Formula, Symmetry, System, Functional, Ionization potential (IP) [eV]
CsHgAlTe3, P21/c, (110) surface, DFT-r2SCAN, 4.67
ZnCo₂O₄ (zinc cobaltite), P2/m, "(111) surface, nonmagnetic calculation", DFT-r2SCAN, 4.85